Simulation summary

| formula | symmetry | case | theory | result |
|---|---|---|---|---|
| palladium diselenide(010) | #205 | 6.3 Å film | PBE | mean distance to the nearest neighbour 2.490 Å; distance between the film's outermost nuclei 4.835 Å; shortest distance between two atoms 2.460 Å |
| MoSi3C4(11-20) | #156 | 7.8 Å film | MACE-MPA-0 (machine-learned potential) | surface energy 2.38 J/m² |
| Mo2SSe3 | #10 | 2D sheet, 1 layer | HSE06@PBE | calculated band gap 2.13 eV |
| AuIn2(110) | #225 | 7.1 Å film | PBE | surface energy 0.50 J/m² |